First-principles data

Compound & Space group & Case & Theory & Remark & Result \\
\hline
dried amorphous SiO2, with strained, exposed Si and 1.4 free OH per nm² & - & BCl3 adsorbed, 1.45 nm² cell & r²SCAN+rVV10 & not checked against measurements; one patch of a glass that a learned potential made; the slab has a lower form & E_ads of the molecule (negative = bound) -0.60 eV \\
the reaction Al(CH3CH(CH2)CH3)(acac)* → Al(CH3CH(CH2)CH3)* + acac* on Al-terminated RuAl(100) & - & acac: acetylacetonate & rev-vdW-DF2 & this method puts whole depositions too far uphill & reaction energy at infinite separation of the adsorbed species 2.03 eV \\
ferroelectric NbLiO3 & - & Ti_Li & r²SCAN with HSE06 band edges & this method missed its lab check on levels & zero-phonon line for hole capture in charge state +2 3.88 eV; relaxation energy E_rel (hole capture, initial charge +2) 0.72 eV; avg. phonon energy (h⁺ capture at q = +2) 79 meV; S (Huang–Rhys, lower bound) for h⁺ capture at q = +2 9.1; classical activation barrier to radiationless hole capture at a centre of charge +2 3.43 eV; emission linewidth at 300 K for hole capture by the +2 charge state 0.59 eV \\
Ni2Si & Pnma, #62 & P_i & DFT (r2SCAN) & not checked against measurements; a host atom left its site as it relaxed & E_f − E_f,min for P sites, Ni-rich limit bounded by zero native defect formation energy 4.90 eV; E_f − E_f,min for P sites, Si-rich limit bounded by zero native defect formation energy 2.66 eV; ΔE_f relative to the most stable P site (midpoint chemical potentials) 3.78 eV \\
one Ga atom on free-standing monolayer 1T-HfS2 with two S vacancies, one in each face and as close as they can be & - & at the transition state for passing through & r²SCAN+rVV10 & - & perpendicular distance from the mid-plane of the sheet 0.00 angstrom; QTAIM charge of Ga -0.67 e; d_min(Ga–Hf) 2.53 angstrom; E_def(sheet) 1.80 eV \\
SiMe3Cl adsorbed on Si0.5Ge0.5(100)-(2×1), with one Cl on each dimer atom & - & coverage 0.82 per nm², intact & rev-vdW-DF2//r²SCAN+rVV10 & not checked against measurements; one random arrangement of the alloy & ΔE_ads (negative means binding) -0.28 eV \\
an extra O atom in amorphous TaC & - & in one cell, at the highest saddle of the easiest endless path, with nearby atoms Ta 1.89, Ta 2.03, C 2.30 Å away, without zero-point energy & DFT (r2SCAN) & not checked against measurements; for H in metallic glasses such barriers are mostly above the measured ones; a learned potential made the glass & per-atom permeation barrier with respect to gaseous triplet O2 -0.61 eV \\
the gas-phase protolysis Mo(N(CH3)2)4 + HCl → Mo(N(CH3)2)3Cl + HN(CH3)2 & - & - & transition-state theory with Eckart tunneling on r²SCAN-D4//ωB97X-D3(BJ) & the same calculation in ωB97M-V missed its lab check on rates; overstated, as the saddle lies below the reactants & log10(k_∞/cm³ molecule⁻¹ s⁻¹) at 100 °C -11.2; log10(k_∞/cm³ molecule⁻¹ s⁻¹) at 200 °C -11.3; log10(k_∞/cm³ molecule⁻¹ s⁻¹) at 300 °C -11.3; log10(k_∞/cm³ molecule⁻¹ s⁻¹) at 400 °C -11.4 \\
pair of neutral C and Tl atoms in vacuum & - & for the lowest-energy unrestricted determinant found & scalar-relativistic r²SCAN & - & ⟨S^2⟩ at 1.8 Å separation 3.76; ⟨S^2⟩ at 2 Å separation 3.76 \\
ordered In0.75Al0.25As & P-43m, #215 & Zn_Al, atomically ordered alloy & DD-RSH-CAM & this method missed its lab check & most positive stable charge state 0.00 e; lower limit of the stable charge states -1 e \\
hydrogen at the coincidence-lattice interface between the (001) faces of Mo and TiN & - & one solute atom per 0.79 nm², with TiN strained -0.7% and -0.7% to fit a 8:9 surface-cell match at 45° rotation & DFT (r2SCAN) & not checked against measurements; an idealized interface, with no sites tried inside the TiN & free surface segregation energy, bulk Mo interstitial site → TiN fracture surface (negative when surface-bound) -0.42 eV \\
reaction Al(C2H5)3I* + TiI3* → Al(C2H5)2I* + Ti(C2H5)I3* on the Al-terminated Al3Ti(110) surface & - & - & optB88-vdW//rev-vdW-DF2 & the same calculation in rev-vdW-DF2 missed its lab check; the barrier may be too low, as DFT didn't follow the whole path & ΔE‡ from the separately adsorbed reactants 0.54 eV \\
the gas-phase reaction GaMe2(iBu) → GaHMe2 + Me2C=CH2 & - & - & ωB97M-V//PBE0-D3(BJ) & this method missed its lab check & Δ‡H at 298 K (one step) 126.4 kJ/mol; G_TS − G_reactants at 298 K and 1 bar, single step 135 kJ/mol; G_TS − G_reactants at 500 K and 1 bar, single step 139 kJ/mol; G_TS − G_reactants at 700 K and 1 bar, single step 142 kJ/mol \\
amorphous InGaZnO4 with 6.9 OH per nm² & - & etch step *Ga + *OH + HCl(g) → *Ga-Cl + H2O(g) (HCl turning OH into H2O, with its Cl going to Ga), 1.16 nm² cell & HSE06-D3(BJ)//r²SCAN+rVV10 & not checked against measurements; no saddle was found; one patch of a glass that a learned potential made; the barrier from the intact adsorbed state is unknown; the surface is metastable, as it has a lower form & maximum energy climb along the path through desorption, from any state to a later one 0.55 eV \\
Ca-doped tetragonal (P42/nmc) ZrO2 with Ca on 6.25% of cation sites and compensating vacancies on 3.12% of O sites & - & ε_xx = ε_yy = -2% referred to the polar phase's (111) plane, this phase's own lowest-energy orientation, one SQS realization, Zr30Ca2O62 & r²SCAN+rVV10 & not checked against measurements; the tetragonal cell is distorted, and is tetragonal only on average & mean high-frequency relative permittivity 4.96 \\
1,3-dimethylimidazol-2-ylidene adsorbed on TiN(111), with a full layer of O in the places of the next N & - & intact molecule, surface coverage 1.08 nm^-2 & r²SCAN+rVV10 & an idealized termination; a bond of the surface opens & shortest C_ads–Ti_surf bond distance 2.15 angstrom; largest change in C-N bond length on adsorption 0.015 angstrom \\
NH3 on clean monoclinic HfO2(001) & - & intact molecule, surface coverage 0.95 nm^-2 & r²SCAN+rVV10 & the surface is metastable, as it has a lower form & adsorption-induced deformation energy of the surface 0.20 eV; adsorbate strain energy (distortion/interaction analysis) 0.01 eV; interaction energy between the deformed adsorbate and the deformed surface -1.85 eV; E_c^nl contribution to E_ads -0.17 eV; ΔZPE_ads 0.12 eV; highest harmonic ν̃ of the adsorbate 3540 cm-1 \\
CH3CCH adsorbed on Ru(10-11) & - & - & detailed balance with unit sticking on RPBE//rev-vdW-DF2 & the same calculation in rev-vdW-DF2 missed its lab check on binding energies & log10(k_d/s⁻¹) for desorption at 200 °C -7.1; log10(k_d/s⁻¹) for desorption at 300 °C -2.9; log10(k_d/s⁻¹) for desorption at 400 °C 0.1 \\
acid dissociation [Nb(C4H4O6)(OH)3(H2O)] ⇌ [NbO(C4H4O6)(OH)2]⁻ + H2O + H⁺ in aqueous solution & - & ligand, in any protonation state: L-tartrate & LC-ωPBE-D3(BJ)/SMD//B3LYP-D4 with no outer waters and a literature proton hydration energy & the same calculation in ωB97M-V/SMD missed its lab check; the method's mean absolute error on like measurements is 4.1 log units & −log K_a at 25 °C 1.1 \\
Mo2N & I4_1/amd, #141 & vacancies created by randomly removing N atoms, 3.1 defects per 100 lattice sites, i.e. 9% of the N sublattice & DFT-PBEsol & the perfect host distorts too; even the perfect host changes shape in PBEsol, so it may not keep this structure & density ρ 9.70 g/cm^3; volume change relative to the perfect crystal with the same number of lattice sites (uncertainty at least 0.5 percentage points) -1.8 % \\
Pt3Hf2 & I4/mmm, #139 & DFT-r2SCAN optimised crystal structure & hybrid DFT (HSE06) & the lattice has imaginary phonons at 295 K in one or more functionals & average Fermi velocity 7.61 ×10⁵ m/s \\
[VCl(H2O)5]²⁺ in aqueous solution & - & octahedrally coordinated, triplet spin state & ωB97M-V/SMD//B3LYP-D4 with no outer waters & - & partial charge on V from IAO population analysis 1.47 e; intrinsic atomic orbital (IAO) partial charge of the Cl ligand -0.54 e; mean IAO charge of the aqua ligands 0.22 e; IAO partial charge of the most positively charged hydrogen atom 0.459 e; atomic spin population of vanadium 1.97 \\
wurtzite ZnO & P6_3mc, #186 & V_O–C_O pair, minimum-energy geometry along the jump path & DFT (r2SCAN) & a rival form or path lies close; not checked against measurements & V_rel (q = 0) 4.8 Å3 \\
one excess Ga atom in methyl-terminated silicate glass (SiCOH) having 2 methyl groups per 3 Si atoms & - & E_F = E_CBM − E_g/2 & r²SCAN+rVV10 on r²SCAN geometries & not checked against measurements; the glass is a bond-switching model & thermodynamically stable charge state 1 e \\